Simulation summary

a TaSiC2(10-10) slab (P6_3mc) (8.3 Å thick) was studied in PBEsol, where its work function equals 4.97 eV.
Within LDA, a (10-10) slab of AgNiSn2 intermetallic (P-3m1) (7.2 Å thick) is found to have a calculated VBM–CBM gap of 0.00 eV.
The (110) surface of Nb (Im-3m) (6.9 Å film) was studied in SCAN (remark: doubtful: it includes the strain energy of another functional's geometry), where its surface energy γ equals 2.16 J/m². When Nb (Im-3m) is measured, the mean surface energy is 2.1 J/m² (high temperature, printed temperature unit doubtful).
A 2D slab of hafnium zirconium selenide HfZr3Se8 (P-3m1) (3 ML) was studied in PBE+D3(BJ), where its ionisation energy equals 5.47 eV.
a Fe(111) slab (Im-3m) (12.7 Å thick) was studied in PBEsol, where its magnetization M equals 2.13 μB/atom.
Within HSEsol, a neutral O vacancy (site 3 of 6) in CdHfO3 (Cm) (30-atom cell) (remark: doubtful) is found to have a calculated maximum gap around the Fermi energy of 1.842 eV.
Within PBE, the (11-20) surface of ZnSiN2 (P3m1) (4.6 Å film) is found to have a calculated minimum vertical band gap of 1.132 eV.
Within PBEsol, the (010) surface of BAlN2 (Pmn21) (20.2 Å film) is found to have an ionisation energy of 4.69 eV.
A (001) slab of guanajuatite (Bi2Se3) (5.7 Å thick) was studied in vdW-DF2 (remark: doubtful: it includes the strain energy of another functional's geometry), where its surface energy γ equals 0.34 J/m².
A 2D slab of InGaSSe (Cm) (2 ML) was studied in PBEsol+D3(BJ) (remark: doubtful), where its conduction band minimum below the vacuum level equals 4.27 eV.
A substitutional S impurity at the As site (S_{As}) in scandium aluminum arsenide ScAlAs2 (R-3m) (25% S-doped) was studied in PBEsol, where its DOS within ~0.4 eV of EF equals 0.375 states/eV per atom.
Y2CoAgBi2 intermetallic (R3m) was studied in PBEsol (remark: without LO-TO splitting), where its maximum zone-center phonon frequency (no LO-TO splitting) equals 190 cm-1.